According to LDA, VS2 [R3m, no. 160] (at 0.5 GPa) has a net spin moment of 0.2 Bohr magnetons per atom. At the PBEsol level, MnFe3Ni12 [P4/mmm] shows a net spin moment of 1.2 Bohr magnetons per atom.